Simulation summary

Crystal  Space group  System  Functional  Result
In2CuAg5  Pmm2, orthorhombic  -  PW91  density of states within about 0.4 eV of the Fermi level 0.323 states/eV per atom
HgZnCd2S2Se2  Pm, monoclinic  2:2 superlattice  PET-OMat-S (machine-learned potential)  volume 26.6 Å³/atom